Simulation summary

Y4Pt3Si [Pmm2, #25] by r²SCAN -> cell volume per atom 22 Å³ per atom
Zr5GeSb3 [P6_3/mcm, #193], pair: Ge Sb by a learned potential, in random cells that it relaxed and DFT didn't -> ordering energy from a machine-learning potential, with cells relaxed by the potential rather than by DFT 89 meV/atom